DFT results

| Crystal | Symmetry | System | Functional | Result |
|---|---|---|---|---|
| LiGeSbSe3 | P3m1 | gap: HSE06, wavelength: 1550, thickness: 500 | r2SCAN+rVV10 with independent particles and HSE06's gap | polarization anisotropy of the absorption onset 0.19 eV; α(1550 nm) 0.00 per μm; theoretical maximum solar cell efficiency for a film 500 nm thick 26.1 %; electronic contribution to the relative permittivity at the independent-particle level 17.68 |
| SrAg | Cmcm | - | RPA on RPBE's orbitals, for r2SCAN's lowest face | E_surf (RPA) 0.53 J/m2 |
| ScAsO3 | Pnma | - | HSE06 | total magnetic moment per atom 0.0 μ_B/atom |
| PtSiSb | Pbca | - | Boltzmann equation in r2SCAN+rVV10 | relative coherence contribution to the lattice thermal conductivity at 300 K (BTE, r2SCAN) 0.53 %; κ_L,max/κ_L,min at 300 K (r2SCAN, BTE) 1.69; lowest directional κ_L at 300 K (r2SCAN, phonon BTE) 12.53 W/mK; mean relative phonon linewidth at 300 K (BTE, r2SCAN) 0.47 %; average lattice thermal conductivity at 300 K (r2SCAN+rVV10) 16.6 W/mK |
| PbGa4O8 | C2/m | - | HSE06 | κ_lat (a axis, 300 K, HSE06 BTE) 6.06 W/mK; bb component of the lattice thermal conductivity tensor at 300 K (BTE with HSE06 force constants) 12.62 W/mK; component of the lattice thermal conductivity tensor along c at 300 K (DFT-HSE06, BTE) 8.04 W/mK; phonon MFP at 50% of cumulative κ_L at 300 K from the HSE06 Boltzmann transport equation 41.2 nm; HSE06-BTE average κ_lat at 300 K with no isotope scattering 8.89 W/mK; 4ph share of the total scattering rate of heat-carrying phonons at 300 K (HSE06 phonon BTE) 7.4 % |
| CdAlSbS | Pmn21 | - | r2SCAN | average volume per atom 27 Å^3/atom |
| YBiTe(001) surface | P4/nmm | - | r2SCAN+rVV10 | γ_surf 0.6 J/m2 |
| OsSbSe | P21/c | temperature: 300 | PBEsol | largest principal value of the PBEsol BTE lattice thermal conductivity tensor at 300 K 24.94 W/mK; orientation-averaged κ_ph at 300 K with all elements monoisotopic, from PBEsol Boltzmann transport 23.03 W/mK; 4ph share of the total scattering rate of heat-carrying phonons in a PBEsol phonon BTE calculation at 300 K 2.2 %; Λ_50 (PBEsol phonon BTE, 300 K) 98.3 nm; PBEsol lattice thermal conductivity κ_a at T = 300 K from the Peierls–Boltzmann equation 22.63 W/mK; lattice thermal conductivity along the b axis at 300 K from the Boltzmann transport equation with PBEsol 20.68 W/mK |